DFT results

WC predicts that monoclinic Cu2Si2PBi3 in C2 has a D(E) averaged from about 0.2 eV below to about 0.2 eV above EF of 0.195 states/eV per atom.
r²SCAN gives UCoAl in P-62m (+2.25% biaxial strain in the (0001) plane, other dimensions held) (remark: doubtful) a D(E) averaged from about 0.2 eV below to about 0.2 eV above EF of 0.780 states/eV per atom and a spin polarisation of the electronic states near the Fermi level of 10.17 %.
AM05 gives Ti4CrAlN2 in P-6m2 a D(E) averaged from about 0.2 eV below to about 0.2 eV above EF of 0.678 states/eV per atom, a spin polarisation of the electronic states near the Fermi level of -2.12 % and a largest on-site spin moment of 2.246 μB.
r²SCAN gives hexagonal PdTiNi2Ge2 in P-6m2 (lattice fixed to that of PdCoNi2Ge2) a D(E) averaged from about 0.2 eV below to about 0.2 eV above EF of 0.620 states/eV per atom.
GGA-PBEsol gives tetragonal RhPtAl2 in P4/mmm a D(E) averaged from about 0.2 eV below to about 0.2 eV above EF of 0.268 states/eV per atom, a Fermi velocity averaged over the Fermi surface of 8.154 10⁵ m/s, an isotropic shear modulus μ (Hill approximation) of 88.77 GPa, a polycrystalline Young's modulus (Hill) of 233.4 GPa, an elastic stiffness coefficient c11 of 310.5 GPa and an elastic stiffness coefficient c12 of 145.8 GPa.
MS0 predicts that orthorhombic Mo2IrAg2Pt3 in Pmm2 (uniaxial strain ∥ [001]: -3%, transverse dimensions constant) has a D(E) averaged from about 0.2 eV below to about 0.2 eV above EF of 0.855 states/eV per atom.
LDA gives orthorhombic TiTaRe2Mo2 in Imm2 (at a pressure of 10 GPa) a D(E) averaged from about 0.2 eV below to about 0.2 eV above EF of 1.101 states/eV per atom.
GGA-PBEsol predicts that cubic ordered Ta0.5Nb0.5W0.5Mo0.5 in F-43m (uniaxial strain ∥ [001]: +2.25%, transverse dimensions constant) has a D(E) averaged from about 0.2 eV below to about 0.2 eV above EF of 0.641 states/eV per atom, a Fermi velocity averaged over the Fermi surface of 7.404 10⁵ m/s, an E_strain of 8.729 meV/atom and a uniaxial stress (tension positive) of 7.985 GPa.
r²SCAN gives WV2Ge2Si4 in C2/m a D(E) averaged from about 0.2 eV below to about 0.2 eV above EF of 0.340 states/eV per atom.
TM gives orthorhombic UPt in Cmcm (+2.4% biaxial strain parallel to (001)) a D(E) averaged from about 0.2 eV below to about 0.2 eV above EF of 1.946 states/eV per atom, a Fermi velocity averaged over the Fermi surface of 1.650 10⁵ m/s and a spin polarisation of the electronic states near the Fermi level of 39.97 %.
LDA gives rhombohedral CrZnO2 in R-3m (lattice fixed to that of MoZnO2) a D(E) averaged from about 0.2 eV below to about 0.2 eV above EF of 0.578 states/eV per atom, a Fermi velocity averaged over the Fermi surface of 2.352 10⁵ m/s, a spin polarisation of the electronic states near the Fermi level of 80.32 % and a largest on-site spin moment of 2.267 μB.
AM05 gives Ni3Ga in I4/mmm (+0.75% uniaxial strain along [110]) (remark: doubtful: the average over energy may be far from the value at the Fermi level itself, and can even change the other way) a D(E) averaged from about 0.2 eV below to about 0.2 eV above EF of 1.249 states/eV per atom.
BEEF-vdW predicts that monoclinic TaRh in P21/m has a D(E) averaged from about 0.2 eV below to about 0.2 eV above EF of 0.714 states/eV per atom, a Fermi velocity averaged over the Fermi surface of 4.470 10⁵ m/s, an isotropic shear modulus μ (Hill approximation) of 75.72 GPa, a polycrystalline Young's modulus (Hill) of 204.2 GPa, an isotropic Poisson ratio (VRH) of 0.348 and an isotropic aggregate VP of 4.728 km/s.
LDA+SOC gives rhombohedral AlSb (aluminum antimonide) in R-3m a D(E) averaged from about 0.2 eV below to about 0.2 eV above EF of 0.529 states/eV per atom and a Fermi velocity averaged over the Fermi surface of 13.12 10⁵ m/s.
vdW-DF-C09 gives tetragonal Pt5Zn in P4/mmm a D(E) averaged from about 0.2 eV below to about 0.2 eV above EF of 1.254 states/eV per atom.
r²SCAN gives MgHfNbAg in P4mm a D(E) averaged from about 0.2 eV below to about 0.2 eV above EF of 0.636 states/eV per atom and a Fermi velocity averaged over the Fermi surface of 3.890 10⁵ m/s.
vdW-DF3-opt1 gives tetragonal Au4CuBi4 in I-42m (at a pressure of 2 GPa) a D(E) averaged from about 0.2 eV below to about 0.2 eV above EF of 0.464 states/eV per atom.
LDA gives trigonal Mn2FeCoNi2 in P3m1 (applied [11-20]–[1-100] shear of +4.5%) a D(E) averaged from about 0.2 eV below to about 0.2 eV above EF of 1.577 states/eV per atom, a spin polarisation of the electronic states near the Fermi level of -21.70 % and a largest on-site spin moment of 2.969 μB.
GGA-PBEsol gives orthorhombic YIn2Ga2Sb5 in Immm a D(E) averaged from about 0.2 eV below to about 0.2 eV above EF of 0.639 states/eV per atom.
LDA predicts that cubic BaSbO3 in Pm-3m (at a pressure of 2 GPa) has a D(E) averaged from about 0.2 eV below to about 0.2 eV above EF of 0.142 states/eV per atom, an isotropic shear modulus μ (Hill approximation) of 81.40 GPa, a polycrystalline Young's modulus (Hill) of 206.4 GPa, an elastic stiffness coefficient c11 of 285.8 GPa, an elastic stiffness coefficient c12 of 79.52 GPa and an elastic stiffness coefficient c44 of 69.45 GPa.
LDA predicts that cubic ZrRuMnAl in F-43m has a D(E) averaged from about 0.2 eV below to about 0.2 eV above EF of 1.089 states/eV per atom, a Fermi velocity averaged over the Fermi surface of 1.882 10⁵ m/s, a spin polarisation of the electronic states near the Fermi level of -82.80 % and a largest on-site spin moment of 1.700 μB.
rVV10 gives monoclinic ordered ZrS0.5Se1.5 in Cm (remark: doubtful: it relaxed to a cell whose proportions differ from the given one's by over 8%) a D(E) averaged from about 0.2 eV below to about 0.2 eV above EF of 0.498 states/eV per atom, an isotropic shear modulus μ (Hill approximation) of 34.98 GPa, a polycrystalline Young's modulus (Hill) of 91.92 GPa and an isotropic Poisson ratio (VRH) of 0.314.
r2SCAN+rVV10 predicts that tetragonal TaGe2 (tantalum digermanide) in I4/mmm has a D(E) averaged from about 0.2 eV below to about 0.2 eV above EF of 0.254 states/eV per atom, a Fermi velocity averaged over the Fermi surface of 8.500 10⁵ m/s and an E − E(P6222) of 50.71 meV/atom.
TPSS predicts that hexagonal Nb4LiAlC2 in P-6m2 (lattice fixed to that of Nb4ZnAlC2) has a D(E) averaged from about 0.2 eV below to about 0.2 eV above EF of 0.603 states/eV per atom.
r²SCAN predicts that orthorhombic Sc4Se in Cmce has a D(E) averaged from about 0.2 eV below to about 0.2 eV above EF of 1.195 states/eV per atom.
HSE predicts that cubic LaCuO3 in Pm-3m (at a pressure of 16 GPa) has a D(E) averaged from about 0.2 eV below to about 0.2 eV above EF of 0.164 states/eV per atom.
r2SCAN+D3(BJ) gives 1T-tantalum disulfide a D(E) averaged from about 0.2 eV below to about 0.2 eV above EF of 0.504 states/eV per atom and a Fermi velocity averaged over the Fermi surface of 5.327 10⁵ m/s.
AM05 gives cubic Nb2CrMn in Fm-3m a D(E) averaged from about 0.2 eV below to about 0.2 eV above EF of 0.792 states/eV per atom, a Fermi velocity averaged over the Fermi surface of 3.992 10⁵ m/s, an isotropic shear modulus μ (Hill approximation) of 87.77 GPa, a polycrystalline Young's modulus (Hill) of 233.7 GPa, an elastic stiffness coefficient c11 of 422.6 GPa and an elastic stiffness coefficient c12 of 134.9 GPa.
r2SCAN+SOC gives tetragonal Zr2RuPt3Si4 in P-4m2 (at a pressure of 15 GPa) a D(E) averaged from about 0.2 eV below to about 0.2 eV above EF of 0.307 states/eV per atom.
GGA-PBEsol gives tetragonal MoCu2 in I4/mmm a D(E) averaged from about 0.2 eV below to about 0.2 eV above EF of 0.635 states/eV per atom, a Fermi velocity averaged over the Fermi surface of 5.332 10⁵ m/s, an isotropic shear modulus μ (Hill approximation) of 70.43 GPa, a polycrystalline Young's modulus (Hill) of 189.6 GPa, an elastic stiffness coefficient c11 of 303.3 GPa and an elastic stiffness coefficient c12 of 143.8 GPa.
HSE predicts that cubic Ca6Bi2O in Fm-3m has a D(E) averaged from about 0.2 eV below to about 0.2 eV above EF of 0.603 states/eV per atom.
rSCAN gives TiCoPtAl in Pmma (+1.5% uniaxial strain along [010]) a D(E) averaged from about 0.2 eV below to about 0.2 eV above EF of 0.659 states/eV per atom.